DFT-HSE06 run on monoclinic Cu2CdGeS3Se in No. 8, (010) surface, 3.9 Å film finished: calculated direct band gap = 2.929 eV
vdW-DF3-opt2 run on tetragonal LaRuFeSi2 in No. 119, zirconium incorporated on the lanthanum sublattice (Zr_La), 1 in 5 finished: electronic DOS in a window of about ±0.4 eV centered on the Fermi energy = 0.687 states/eV per atom
DFT-PBEsol run on rhombohedral Y2Ni2Se in No. 166, (10-11) surface, 13.4 Å film finished: surface energy per unit area = 1.5 J/m^2
DFT-PBEsol run on tetragonal SmCoIn5 in No. 123, neutral cobalt vacancy defect (Vac_Co), 28-atom cell (remark: not the ground state) finished: mean radial displacement of the defect's first coordination shell (positive outward) = -0.003 angstrom, maximum host-atom displacement = 0.007 angstrom
HISS run on orthorhombic YSc6Se7S in No. 25, far pair finished: electronic DOS in a window of about ±0.4 eV centered on the Fermi energy = 0.322 states/eV per atom
DFT-PBEsol run on tetragonal Ag9Cu in No. 83 finished: calculated bandgap = 0.0 eV
DFT-r2SCAN run on Ti2Ta2NbRu5 in P4/mmm finished: a-axis lattice constant = 3.067 angstrom, lattice parameter c = 16.27 angstrom, density = 11.45 g cm⁻³, mean nearest-neighbour (NN) spacing = 2.672 angstrom, minimum nearest-neighbour distance = 2.634 angstrom
HISS run on tetragonal RuPtNi2Al4 in No. 99, neutral platinum vacancy defect (Vac_Pt), 32-atom cell finished: electronic DOS in a window of about ±0.4 eV centered on the Fermi energy = 0.258 states/eV per atom
DFT-PBEsol run on Ti3TaGe2Si6 in C222, neutral Si vacancy (14-fold site), 24-atom cell, from the pure elements finished: defect formation energy = 2.7 eV
MGGAC run on BaGaTaO5 in C2/c finished: electron effective mass m* = 0.80 m_0
DFT-PBEsol run on orthorhombic NaLi2AgI4 in No. 39 finished: a-axis lattice constant = 9.267 angstrom, b = 9.340 angstrom, lattice parameter c = 12.87 angstrom, density = 3.890 g cm⁻³, mean nearest-neighbour (NN) spacing = 2.784 angstrom, average nearest-neighbor distance around Na (CN = 4) = 3.029 angstrom
r2SCAN+SOC run on orthorhombic HfB in No. 63 finished: electronic DOS in a window of about ±0.2 eV centered on the Fermi energy = 0.424 states/eV per atom, average electron speed at the Fermi level = 5.119 10⁵ m/s
DFT-r2SCAN run on tetragonal RuRh2NiAl4 in No. 99, (110) surface, 8.4 Å film finished: mean nearest-neighbour (NN) spacing = 2.493 angstrom, z_max − z_min of the slab's atomic positions = 6.375 angstrom, minimum nearest-neighbour distance = 2.375 angstrom
DFT (LDA) run on monoclinic Ta2PdSe6 in No. 12, neutral palladium antisite on the selenium site (Pd_Se) (site 3 of 3), 27-atom cell, from the pure elements (remark: doubtful: it includes the strain energy of another functional's geometry) finished: defect formation energy = 1.8 eV
SOGGA11 run on orthorhombic LaRh2P2 in No. 67, hafnium incorporated on the lanthanum sublattice (Hf_La), 1 in 6 finished: electronic DOS in a window of about ±0.4 eV centered on the Fermi energy = 0.509 states/eV per atom
DFT-r2SCAN run on mitrofanovite Pt3Te4 in No. 166, cadmium incorporated on the platinum sublattice (Cd_Pt) (next to 3 Pt and 3 Te), 1 in 12 finished: a-axis lattice constant = 4.035 angstrom, lattice parameter c = 37.11 angstrom, mean dopant–neighbour distance over the 6 closest atoms = 2.816 angstrom, per-atom volume change ΔV/V0 = 1.744 %